First-principles data

DFT (PBE) gives a (0001) film of Al (about 12 Å thick, with Ni for the outermost Al) a DOS within ~0.2 eV of EF of 0.610 states/eV per atom.
r2SCAN meta-GGA gives cubic intermetallic NiAl (P2₁3) a DOS within ~0.2 eV of EF of 0.285 states/eV per atom.